Br2 Cd1 I2 Pb1 in C2/m
functional: r2SCAN+rVV10
ΔEf: -1.10 eV atom⁻¹

Al1 In1 Sc4 in P-6m2
functional: r2SCAN+SOC
ΔEf: -0.44 eV atom⁻¹

Sc4S4TeSe in C2/m
functional: HSE06 hybrid DFT
ΔEf: -1.99 eV atom⁻¹

Ag1 Pd1 Ti2 in Fm-3m
functional: vdW-DF2
ΔEf: -0.11 eV atom⁻¹

Sn2 Te3 in R-3m
functional: rVV10
ΔEf: -0.20 eV atom⁻¹

MoPt in Pmma
functional: revTPSS
remark: doubtful: it includes the strain energy of another functional's geometry
ΔEf: -0.34 eV atom⁻¹

BaAg2SeTe in P3m1
functional: PET-OMAD-S (machine-learned potential)
ΔEf: -0.78 eV atom⁻¹

Ca6 S5 in C2/m
functional: DFT (PBEsol)
ΔEf: -1.99 eV atom⁻¹

SrYIr4 in F-43m
functional: HSE06 hybrid DFT
ΔEf: -0.55 eV atom⁻¹

SrNiSn2Ge in I4mm
functional: r2SCAN meta-GGA
ΔEf: -0.45 eV atom⁻¹

Au1 Br1 O2 Sr2 in R-3m
functional: HSE06 hybrid DFT
remark: doubtful: it includes the strain energy of another functional's geometry
ΔEf: -2.12 eV atom⁻¹

TaPdIn in Cmcm
functional: r2SCAN meta-GGA
ΔEf: -0.20 eV atom⁻¹

Y3GaN in Pm-3m
functional: MACE-MPA-0 (machine-learned potential)
ΔEf: -1.01 eV atom⁻¹

As3 Bi1 Cd2 Ge2 in C2
functional: PET-MAD-S 1.6 (machine-learned potential)
ΔEf: -0.05 eV atom⁻¹

Al1 Na1 S2 in P-4m2
functional: WC
ΔEf: -1.17 eV atom⁻¹

Ca2 Ir3 La2 Ru1 Sn4 in Fmm2
functional: DFT (PBEsol)
ΔEf: -0.57 eV atom⁻¹

Cs4 K2 Rb2 S3 Se1 in Fmm2
functional: PET-MAD-S 1.6+D3(BJ) (machine-learned potential)
ΔEf: -1.28 eV atom⁻¹

vacancy-ordered double perovskite Rb2SeBr6
functional: HSE06 hybrid DFT
ΔEf: -1.01 eV atom⁻¹

Cs6 O1 Te2 in Fm-3m
functional: r2SCAN meta-GGA
ΔEf: -1.26 eV atom⁻¹

ZrCr5Ga2 in P-4m2
functional: r2SCAN meta-GGA
ΔEf: 0.22 eV atom⁻¹

Au1 Ga3 Mg2 in Pmm2
functional: HSE06 hybrid DFT
ΔEf: -0.26 eV atom⁻¹

Au2 S1 Se2 Sn1 in Cmc2_1
functional: DFT-LDA
remark: doubtful: it includes the strain energy of another functional's geometry
ΔEf: -0.04 eV atom⁻¹

O4 S3 Se1 Te4 in Cm
functional: HSE06+D3(BJ)
ΔEf: -0.46 eV atom⁻¹

C3 Nb2 Ta1 in P4/nmm
functional: MS-PBEl
remark: doubtful: it includes the strain energy of another functional's geometry
ΔEf: -0.57 eV atom⁻¹

Bi4Te4SeS in P2/m
functional: r2SCAN+rVV10
ΔEf: -0.35 eV atom⁻¹

As1 N1 O1 in P3_2
functional: HSE06 hybrid DFT
remark: doubtful: it includes the strain energy of another functional's geometry
ΔEf: -0.15 eV atom⁻¹

Co4 Ga3 Ge1 in P4/mmm
functional: PET-OMat-S (machine-learned potential)
ΔEf: -0.21 eV atom⁻¹

Ag1 Na1 Te1 in Cmme
functional: HSE06 hybrid DFT
remark: doubtful: it includes the strain energy of another functional's geometry
ΔEf: -0.56 eV atom⁻¹

Ir1 Pt1 V1 W1 in Pmmm
functional: PET-OMat-S (machine-learned potential)
ΔEf: -0.40 eV atom⁻¹

CsCl-type cobalt monosilicide
functional: AM05
remark: doubtful: it includes the strain energy of another functional's geometry
ΔEf: -0.59 eV atom⁻¹
experiment: CoSi (FeSi type, P213): formation enthalpy = -24 kcal/mol

Pd2 Tl3 in P-3m1
functional: optB88-vdW
ΔEf: -0.10 eV atom⁻¹

Ge3 La2 S6 in R3m
functional: r2SCAN meta-GGA
remark: doubtful: it includes the strain energy of another functional's geometry
ΔEf: -1.03 eV atom⁻¹